Computed values

Sb2S3 (R-3m), -1.5% biaxial strain in the (0001) plane
functional: LDA (VWN)
remark: doubtful: it includes the strain energy of another functional's geometry
E(ε) − E(0): -0.521 meV per atom